DFT results

We ran DFT (PBEsol) on Li2AlGaSe4 [P-42m] and found that its ΔH_mix relative to LiGaSe2 (P-4m2) and LiAlSe2 (P-4m2) is 0.953 meV per atom.
When Li4Al3GaSe8 [I-4m2] is calculated with r2SCAN meta-GGA, the ΔH_mix relative to LiGaSe2 (P-4m2) and LiAlSe2 (P-4m2) is 0.424 meV per atom.
We ran DFT (PBEsol) on Li4AlGa3Se8 [I-4m2] and found that its ΔH_mix relative to LiGaSe2 (P-4m2) and LiAlSe2 (P-4m2) is 0.477 meV per atom.